First-principles data

HSEsol run on V₁₀Ge₇ [P3̄1m], Sb replacing Ge (Sb_Ge) (12-fold site), 1 in 14 finished: density of states N(E) averaged over approximately EF ± 0.4 eV = 0.502 states/eV per atom
GAM run on Ca₂Au₃Zn₄Sn [C222], In replacing Au (In_Au) (8-fold site), 1 in 9 finished: density of states N(E) averaged over approximately EF ± 0.4 eV = 0.410 states/eV per atom
r²SCAN run on YNi₃Al₂ [Cmmm] finished: density of states N(E) averaged over approximately EF ± 0.4 eV = 0.684 states/eV per atom
PBEsol run on Fe₅CoAl₆ [Cmmm] finished: density of states N(E) averaged over approximately EF ± 0.4 eV = 1.038 states/eV per atom, near-EF spin polarization = -50.80 %, maximum site-projected spin moment = 0.880 Bohr magnetons
HSE06 run on Ru3Rh2Co7 [P3m1] finished: density of states N(E) averaged over approximately EF ± 0.4 eV = 0.488 states/eV per atom, near-EF spin polarization = -18.45 %, maximum site-projected spin moment = 2.319 Bohr magnetons
r²SCAN run on In₆Se₃S₂ [C2/m], neutral In vacancy (V_In) (next to 3 S), 33-atom cell (remark: doubtful) finished: density of states N(E) averaged over approximately EF ± 0.4 eV = 0.166 states/eV per atom
r²SCAN+SOC run on Sr₂Au₃Sn₄Ge [C222] finished: density of states N(E) averaged over approximately EF ± 0.4 eV = 0.322 states/eV per atom
vdW-DF2 run on Sc₃Rh [Pnma] finished: density of states N(E) averaged over approximately EF ± 0.4 eV = 1.098 states/eV per atom
BEEF-vdW run on L21 NbRu₂Al, Cu replacing Al (Cu_Al), 1 in 8 finished: density of states N(E) averaged over approximately EF ± 0.4 eV = 0.403 states/eV per atom
HSE06 run on CaYS2 [R-3m] finished: density of states N(E) averaged over approximately EF ± 0.4 eV = 0.290 states/eV per atom
r²SCAN run on Pd₁₂InSb₃ [P4/mmm], Cd replacing Sb (Cd_Sb) (site 1 of 2), 1 in 6 finished: density of states N(E) averaged over approximately EF ± 0.4 eV = 0.317 states/eV per atom
PBEsol run on CaMg2Pt9 [R-3m] (remark: doubtful: it relaxed to a cell whose proportions differ from the given one's by over 8%) finished: density of states N(E) averaged over approximately EF ± 0.4 eV = 0.623 states/eV per atom